First-principles data

ordered In₀.₂₅Al₀.₇₅N in Cm, N antisite on the Al site, site at 0.5 0 0.5, multiplicity 2, Wyckoff letter a by r²SCAN with HSE06 band edges (remark: further charges may be stable) => no. of unpaired electrons for defect charge +2 0.00, no. of unpaired electrons for defect charge +1 1, no. of unpaired electrons for defect charge 0 0.00, no. of unpaired electrons for defect charge -1 1
3C-silicon carbide in F4̄3m, diffusion of interstitial Mo, 1+ charge state, unpaired electrons: 1 by HSE06 => 3D migration energy barrier E_m 2.05 eV
VIrGe in F-43m, (311) surface, ending in half a plane of Ir over V by r²SCAN => work function 3.89 eV
potassium aluminum arsenide K₃Al₂As₃ in P2₁/m, As antisite on the Al site, Δμ at the growth limit of lowest defect ΔH_f by r²SCAN+rVV10 with HSE06 band edges (remark: further charges may be stable) => defect formation energy ΔH_D,q (q = +1, E_F = E_V) 0.84 eV, defect formation energy ΔH_D,q (q = 0, E_F = E_V) 1.32 eV, defect formation energy ΔH_D,q (q = -1, E_F = E_V) 2.68 eV, defect formation energy ΔH_D,q (q = -2, E_F = E_V) 3.84 eV, defect formation energy ΔH_D,q (q = -3, E_F = E_V) 5.97 eV, defect formation energy ΔH_D,q (q = -4, E_F = E_V) 8.04 eV
EuGeS₃ in P1̄, (001) facet, outermost layer 3 S, subsurface Eu by r²SCAN+rVV10 => directionally averaged tensile surface stress 0.2 N/m
spinel zinc indate in Fd3̄m, O-site vacancy, Δμ at the growth limit of lowest defect ΔH_f by r²SCAN with HSE06 band edges (remark: further charges may be stable) => formation energy ΔE_f with the Fermi level at the center of the bandgap -0.60 eV
Ba3Nb6Si4O26 in P-62m, (0001) surface, ending in Ba3O3 over 6 O and, on the other side, ending in 6 O over 3 Nb by r²SCAN => average surface energy 1.06 J m⁻², position of filled surface states above the valence band edge 1.36 eV, half the trace of the mean surface stress tensor (tensile positive) 1.3 N/m
intermetallic Sr₂Pt₂Cd in Immm, (001) facet, outermost layer Sr, subsurface Pt₂Cd by r²SCAN => out-of-plane displacement of outer strontium atoms (positive away from the slab centre) -0.12 Å
NiAs-type iron monoantimonide by r²SCAN => V/N 18.5 Å³/atom
YWN3 in C2/c, (001) surface, ending in N over 2 N by r²SCAN => out-of-plane displacement of outer nitrogen atoms (positive away from the slab centre) -0.49 Å
InP (indium phosphide), Ca substitutional on In by r²SCAN+rVV10 with HSE06 band edges => acceptor ionization energy (0/-1) 0.09 eV, (0/-1) CTL below the CBM 1.33 eV
niobium vanadium sulfide Nb₃VS₆ in P6₃22, (101̄1) facet, outermost layer Nb, subsurface S, S, Nb, S and V and, on the other side, outermost layer S, subsurface S, Nb, S, S, Nb, S, S, Nb, S and V by r²SCAN => average surface energy 1.64 J m⁻², half the trace of the mean surface stress tensor (tensile positive) 0.4 N/m